{"compound": "gas-phase dissociative ionization e⁻ + Ru(allyl)2(cod) → Ru(allyl)2 + cod⁺ + 2 e⁻", "system": "cod: 1,5-cyclooctadiene", "method": "ωB97M-V//ωB97X-D3(BJ)", "remark": "not checked against measurements; a ground state's spin is unsure", "thermochemical threshold at 0 K [eV]": 10.87}
{"compound": "gas-phase ion-pair formation e⁻ + Ti(vinyl)4 → Ti(vinyl)3⁺ + C2H3⁻ + e⁻", "method": "ωB97M-V//ωB97X-D3(BJ)", "remark": "not checked against measurements", "thermochemical threshold at 0 K [eV]": 8.05}
{"compound": "gas-phase dissociative electron attachment e⁻ + LaH(vinyl)2 → LaH(vinyl)⁻ + C2H3", "method": "CCSD(T)//ωB97X-D3(BJ)", "remark": "not checked against measurements; spin-contaminated", "thermochemical threshold at 0 K [eV]": 2.54}
{"compound": "the gas-phase dissociative electron attachment e⁻ + Se(vinyl)2 → Se(vinyl) + C2H3⁻", "method": "ωB97M-V//ωB97X-D3(BJ)", "remark": "not checked against measurements", "thermochemical threshold at 0 K [eV]": 2.29}
{"compound": "gas-phase ion-pair formation e⁻ + SnH(OMe)2 → SnH(OMe)⁻ + OCH3⁺ (rearranged) + e⁻", "method": "ωB97M-V//ωB97X-D3(BJ)", "remark": "not checked against measurements", "thermochemical threshold at 0 K [eV]": 7.99}
{"compound": "gas-phase dissociative electron attachment e⁻ + hmds → (CH3)2SiNSi(CH3)3⁻ + CH3", "system": "parent molecule: bis(trimethylsilyl)aminyl radical", "method": "PBE0-D3(BJ)//ωB97X-D3(BJ)", "remark": "not checked against measurements", "thermochemical threshold at 0 K [eV]": 1.12}
{"compound": "dissociative ionization of gaseous AlH(CF3) by electron impact to give AlH + CF3⁺ + 2 e⁻", "method": "PBE0-D3(BJ)//ωB97X-D3(BJ)", "remark": "not checked against measurements", "thermochemical threshold at 0 K [eV]": 10.97}
{"compound": "gas-phase dissociative electron attachment e⁻ + ZnEtI → ZnI⁻ + C2H5", "method": "ωB97M-V//ωB97X-D3(BJ)", "remark": "not checked against measurements", "thermochemical threshold at 0 K [eV]": 0.48}
{"compound": "reaction NiClBr(g) + e⁻ → NiBr⁺(g) + Cl(g) + 2e⁻", "method": "B2GP-PLYP-D3(BJ)//ωB97X-D3(BJ)", "remark": "not checked against measurements; a ground state's spin is unsure", "thermochemical threshold at 0 K [eV]": 12.73}
{"compound": "Br⁺ fragment ion production via e⁻ + CHClBr2 → CHClBr + Br⁺ + 2e⁻ in the gas phase", "method": "CCSD(T)//ωB97X-D3(BJ)", "thermochemical threshold at 0 K [eV]": 14.18}
{"compound": "the gas-phase dissociative electron attachment e⁻ + RuO4 → RuO3 + O⁻", "method": "ωB97M-V//ωB97X-D3(BJ)", "remark": "not checked against measurements; unsure, as CCSD(T) disagrees", "thermochemical threshold at 0 K [eV]": 1.79}
{"compound": "gas-phase dissociative attachment (e + RuCl3(NH2) → NH2 + RuCl3⁻)", "method": "PBE0-D3(BJ)//ωB97X-D3(BJ)", "remark": "not checked against measurements", "thermochemical threshold at 0 K [eV]": -1.19}
{"compound": "H⁺ fragment ion production via e⁻ + CHFI2 → CFI2 + H⁺ + 2e⁻ in the gas phase", "method": "PBE0-D3(BJ)//ωB97X-D3(BJ)", "thermochemical threshold at 0 K [eV]": 17.47}
{"compound": "gas-phase ion-pair formation e⁻ + RuCp(SiH3)(CO)2 → Ru(SiH3)(CO)2⁺ (rearranged) + Cp⁻ + e⁻", "method": "B2GP-PLYP-D3(BJ)//ωB97X-D3(BJ)", "remark": "not checked against measurements", "thermochemical threshold at 0 K [eV]": 10.10}
{"compound": "TiCl3⁻ + NH3⁺ ion-pair channel of gas-phase TiCl3(NH3) under electron impact", "method": "ωB97M-V//ωB97X-D3(BJ)", "remark": "not checked against measurements", "thermochemical threshold at 0 K [eV]": 9.23}
{"compound": "reaction Si(SiH3)F3(g) + e⁻ → Si(SiH3)F2⁺(g) + F(g) + 2e⁻", "method": "CCSD(T)//ωB97X-D3(BJ)", "remark": "not checked against measurements", "thermochemical threshold at 0 K [eV]": 14.34}
{"compound": "gas-phase dissociative ionization e⁻ + IrCp(CO)(NH3) → IrCp(NH3) + CO⁺ + 2 e⁻", "method": "PBE0-D3(BJ)//ωB97X-D3(BJ)", "remark": "not checked against measurements", "thermochemical threshold at 0 K [eV]": 17.02}
{"compound": "dipolar dissociation (DD) channel e⁻ + CF3CH2CHF2 → F⁻ + [CHF2CH2CF2]⁺ + e⁻ (gas phase)", "system": "parent molecule: 1,1,1,3,3-pentafluoropropane", "method": "PBE0-D3(BJ)//ωB97X-D3(BJ)", "remark": "not checked against measurements", "thermochemical threshold at 0 K [eV]": 10.01}
{"compound": "gas-phase ion-pair formation e⁻ + EtC≡CEt → CH3CHCCCH2CH3⁺ + H⁻ + e⁻", "system": "parent molecule: 3-hexyne", "method": "r2SCAN-D4//ωB97X-D3(BJ)", "remark": "not checked against measurements", "thermochemical threshold at 0 K [eV]": 9.83}
{"compound": "gas-phase dissociative ionization e⁻ + TaF5(NCMe) → TaF5⁺ + MeCN + 2 e⁻", "system": "NCMe: acetonitrile", "method": "r2SCAN-D4//ωB97X-D3(BJ)", "remark": "not checked against measurements", "thermochemical threshold at 0 K [eV]": 14.29}
{"compound": "Ni(C2H4)(CO)⁻ + CO⁺ ion-pair channel of gas-phase Ni(C2H4)(CO)2 under electron impact", "method": "r2SCAN-D4//ωB97X-D3(BJ)", "remark": "not checked against measurements; the double hybrid and the other functionals disagree", "thermochemical threshold at 0 K [eV]": 15.17}
{"compound": "the gas-phase dissociative ionization e⁻ + GeH2Me → GeH2⁺ (as loosely held pieces) + CH3 + 2 e⁻", "method": "ωB97M-V//ωB97X-D3(BJ)", "remark": "not checked against measurements", "thermochemical threshold at 0 K [eV]": 10.83}
{"compound": "the gas-phase dissociative ionization e⁻ + TaF4(OiPr) → TaF4 + OiPr⁺ (rearranged) + 2 e⁻", "method": "r2SCAN-D4//ωB97X-D3(BJ)", "remark": "not checked against measurements", "thermochemical threshold at 0 K [eV]": 10.32}
{"compound": "gas-phase dissociative ionization e⁻ + HfCl3(NMe2) → HfCl3⁺ + NMe2 + 2 e⁻", "method": "ωB97M-V//ωB97X-D3(BJ)", "remark": "not checked against measurements", "thermochemical threshold at 0 K [eV]": 11.99}